Computed values

K2Ca2OTe2 (I4/mmm) | r2SCAN+rVV10 | density 3.58 g/cm³ | energy above competing phases 29 meV/atom | cohesive energy 3.99 eV/atom